DFT results

Compound; Space group; Theory; Result
SrIrPdGaSn; P4/nmm; hybrid DFT (HSE06); calculated bandgap energy 0.00 eV
Hf2Rh3Al9; C2/c, No. 15; DFT (r2SCAN); "Hf 5d PDOS at EF (states/eV/Hf atom) 0.36; Rh 4d PDOS at EF (states/eV/Rh atom) 0.085; Al 3p PDOS at EF (states/eV/Al atom) 0.044"
PdCuAg4; C2/m; DFT (r2SCAN); "Pd 4d electron count per atom (filled states) 9.6; palladium 4d band centre (filled states only, Fermi level at zero) -2.29 eV; Cu 3d electron count per atom (filled states) 9.8; copper 3d band centre (filled states only, Fermi level at zero) -2.32 eV; Ag 4d electron count per atom (filled states) 9.9; silver 4d band centre (filled states only, Fermi level at zero) -4.79 eV"
BaNbS3; P6_3/mmc, No. 194; DFT (r2SCAN); incompressibility 53 GPa
SrPdPt2Ga4; R-3m; DFT (r2SCAN); "mean Sr Bader volume 20.2 Å3; mean Pd Bader volume 15.9 Å3; mean Pt Bader volume 24.0 Å3; mean Ga Bader volume 16.2 Å3"
Zr2Ti3Bi2; C2/m, No. 12; DFT (r2SCAN); "electric field gradient Vzz at Zr 5.10 ×10²¹ V/m²; asymmetry parameter of the electric field gradient at Zr 0.97; modulus of the zirconium nuclear quadrupole coupling e²Qq/h 21.7 MHz; highest Zr NQR frequency 5.77 MHz; electric field gradient Vzz at Bi 19.5 ×10²¹ V/m²; asymmetry parameter of the electric field gradient at Bi 0.29"
CsSe2; C2/c, No. 15; r2SCAN+rVV10; V/N 35.2 A^3/atom
Cu2InGa3; P-4m2; DFT (r2SCAN); "Ga 4s electron count per atom (filled states) 1.2; gallium 4s band centre (filled states only, Fermi level at zero) -6.27 eV; Ga 4p electron count per atom (filled states) 2.2; gallium 4p band centre (filled states only, Fermi level at zero) -3.61 eV"
MgZrZnGa; Pmmm; DFT (r2SCAN); V/N 17.7 A^3/atom
Li3TlTh2Te6; C2/m, No. 12; r2SCAN+rVV10; "hull distance 60 meV atom⁻¹; cohesion energy 4.06 eV atom⁻¹; density 6.43 g/cm3; formation energy with SOC -1.134 eV atom⁻¹"
Mn3Sn2Se2; R-3m; DFT (r2SCAN); "saturation magnetization 0.28 T; spin polarisation P(EF) -13 %"
Nb3WTe6Se2; Imm2, No. 44; r2SCAN+rVV10; "minimum Nb–Se interatomic distance 2.57 Å; minimum W–Se interatomic distance 2.58 Å; minimum Nb–Te interatomic distance 2.78 Å; minimum W–Te interatomic distance 2.78 Å"